Simulation summary

* C₇H₈N₄Te in No. 4: mBEEF (remark: doubtful) m_e* 5.85 mₑ
* CsKTeSe in P3m1: sX-LDA m_e* 0.30 mₑ